{"formula": "Nb3CN2", "sg": "Immm", "case": "(010) surface, 8.8 Å film", "xc": "DFT-PBE", "surface energy [J/m²]": 1.3}
{"formula": "Fe3NiB2", "sg": "Fmm2", "case": "(110) surface, 7.2 Å film", "xc": "MACE-MPA-0 (machine-learned potential)", "surface energy [J/m²]": 2.7}
{"formula": "BaSr₃Sc₂Nb₂O₁₂", "sg": "P4mm, tetragonal", "xc": "MACE-MPA-0 (machine-learned potential)", "highest zone-centre vibration of the computed cell [cm⁻¹]": 806.6}
{"formula": "Cd₂SeSO₈", "sg": "Pm, monoclinic", "case": "substitutional Bi impurity at the Cd site (site 2 of 2), site fraction 1/4", "xc": "DFT-PBE", "lattice constant a [Å]": 5.035, "lattice constant b [Å]": 6.846, "lattice constant c [Å]": 5.035, "mean distance from the doped site to its 6 nearest neighbours [Å]": 2.412, "change in volume per atom [%]": 4.960}
{"formula": "NaFeO₂", "sg": "C2/m, monoclinic", "case": "substitutional Ag impurity at the Na site, site fraction 1/8", "xc": "DFT-PBE", "net spin moment of the cell [μB]": 0.031, "largest spin moment on one atom [μB]": 3.835}
{"formula": "HfZrTiN₃", "sg": "P3m1, trigonal", "case": "neutral missing Hf atom, 24-atom host supercell", "xc": "DFT-PBEsol", "density of states within about 0.4 eV of the Fermi level [states/eV per atom]": 0.314}
{"formula": "Al₃InPAs₂Sb", "sg": "Pmm2, orthorhombic", "xc": "DFT-PBE", "energy of formation [eV per atom]": -0.3}
{"formula": "Al₂PSb", "sg": "R3m, rhombohedral", "case": "(11-20) surface, thickness t = 6.2 Å", "xc": "rSCAN", "electron affinity [eV]": 5.3}
{"formula": "TaNbP₂O₁₀", "sg": "P4mm, tetragonal", "xc": "MACE-MPA-0 (machine-learned potential)", "bulk modulus [GPa]": 101}
{"formula": "delta-TiH₂", "case": "neutral interstitial C atom, 48-site supercell, μ_Ti at the Ti-rich limit", "xc": "WC", "remark": "doubtful: it includes the strain energy of another functional's geometry", "defect formation energy [eV]": 1.7}
{"formula": "CdHg4S5", "sg": "I-4m2", "xc": "MACE-MPA-0 (machine-learned potential)", "elastic constant C44 [GPa]": 23.85, "Poisson's ratio (Hill average)": 0.361, "longitudinal speed of sound in a polycrystal [km/s]": 3.227, "transverse speed of sound in a polycrystal [km/s]": 1.504, "elastic Debye temperature [K]": 168.2}
{"formula": "B1 PbTe", "case": "(110) surface, thickness t = 4.6 Å", "xc": "DFT-PBE", "mean distance to the nearest neighbour [Å]": 3.057, "distance between the film's outermost nuclei [Å]": 2.451, "shortest distance between two atoms [Å]": 3.057}
{"formula": "chalcopyrite CdGeAs₂", "case": "(110) surface, thickness t = 6.3 Å", "xc": "MS2", "remark": "doubtful: it includes the strain energy of another functional's geometry", "surface energy [J/m²]": 0.6}
{"formula": "GaN", "case": "(10-10)-oriented film, roughly 8 angstroms thick", "xc": "PBE0@PBE", "theoretical smallest direct gap [eV]": 3.557}
{"formula": "MnCoNi₆", "sg": "P4/mmm, tetragonal", "xc": "DFT-PBEsol", "lattice constant a [Å]": 3.486, "lattice constant c [Å]": 7.003}
{"formula": "β-Nb₂N", "case": "(11-20) surface, thickness t = 5.2 Å", "xc": "DFT-PBE", "work function [eV]": 3.6}
{"formula": "Ag2AlGaAs2I2", "sg": "C2", "case": "(100) surface, 9.2 Å film", "xc": "PBEsol+D3", "remark": "doubtful: it includes the strain energy of another functional's geometry", "surface energy [J/m²]": 0.6}
{"formula": "W2MoSi6", "sg": "Fmmm", "case": "(100) surface, 6.8 Å film", "xc": "WC", "remark": "doubtful: it includes the strain energy of another functional's geometry", "surface energy [J/m²]": 2.6}
{"formula": "TiSn₂Se₆", "sg": "R-3, rhombohedral", "case": "neutral Ti antisite on the Sn site, 36-atom supercell, elemental reference states", "xc": "PBE+D3(BJ)", "defect formation energy [eV]": -2.3}
{"formula": "Mg₃ZnO₄", "sg": "R-3m, rhombohedral", "case": "(11-20) surface, thickness t = 4.5 Å", "xc": "PBE+D3(BJ)", "electron affinity [eV]": 3.4}
{"formula": "TiPtSi₂", "sg": "Pmn2₁, orthorhombic", "case": "(100) surface, thickness t = 7.1 Å", "xc": "DFT-PBE", "surface energy [J/m²]": 1.3}
{"formula": "MgZn₂Si₃N₆", "sg": "Cm, monoclinic", "xc": "r2SCAN+rVV10", "volume [Å³ per atom]": 10}
{"formula": "kotulskite (PdTe)", "sg": "P6₃/mmc, hexagonal", "case": "neutral missing Pd atom, 32-site supercell, μ_Pd at the Pd-rich limit", "xc": "MACE-MPA-0 (machine-learned potential)", "defect formation energy [eV]": 0.5}
{"formula": "TiMo₅", "sg": "P2/m, monoclinic", "xc": "DFT-PBE", "volume [Å³ per atom]": 16}
{"formula": "GeSn₃O₈", "sg": "Immm, orthorhombic", "case": "substitutional P impurity at the O site (site 3 of 3), site fraction 1/16", "xc": "SevenNet-l3i5 (machine-learned potential)", "substitution energy [eV]": 5.1}
{"formula": "HfTi2SnO8", "sg": "P3m1", "xc": "DFT-PBE", "energy of formation [eV per atom]": -2.6}
{"formula": "GdNi5", "sg": "P6/mmm", "experiment": "saturation moment per atom 1.13 μB (CaCu5 type, saturation moment per rare earth ion, Ni non-magnetic)", "xc": "PBEsol+U", "net moment [μB per atom]": 0.9}
{"formula": "ZnCdTe₂", "sg": "P-4m2, tetragonal", "xc": "Stillinger-Weber (force field)", "highest zone-centre vibration of the computed cell [cm⁻¹]": 261.6, "energy of mixing from CdTe and ZnTe in the F-43m structure [meV/atom]": 10.39}
{"formula": "InGa3As3Sb", "sg": "Cm", "case": "(010) surface, 8.3 Å film", "xc": "DFT-PBEsol", "electron affinity [eV]": 4.0}
{"formula": "NaLiTaNbO6", "sg": "R3", "xc": "HSEsol", "remark": "doubtful: it includes the strain energy of another functional's geometry", "energy of mixing from Li2TaNbO6 and Na2TaNbO6 in the R3 structure [meV/atom]": 18.44}
{"formula": "chalcopyrite CuInS₂", "case": "(110) surface, thickness t = 5.8 Å", "xc": "PET-OMat-S+D3(BJ) (machine-learned potential)", "surface energy [J/m²]": 0.7}
{"formula": "PtAu", "sg": "P4/mmm", "case": "(110) surface, 8.0 Å film", "xc": "PET-OMAD-S (machine-learned potential)", "surface energy [J/m²]": 1.6}